Computed values

crystal  space group  theory  remark  energy of mixing ΔE_mix (reference states: TaNbWC3 and VNbWC3, both in space group I4mm) [meV atom⁻¹]
TaVNb2W2C6  No. 38  DFT-r2SCAN  doubtful: the cell and its end members may not have kept one structure  7.094